Calculations on a substitutional S impurity at the O site (site 1 of 9) in TiO (#6) (on 1 of 18 sublattice sites) with DFT-r2SCAN yield a substitution energy of 4.84 eV.
With rVV10, we obtain for a substitutional I impurity at the Te site (6-fold site) in Sb8Te3 (#12) (on 1 of 9 sublattice sites) a substitution energy of -0.26 eV.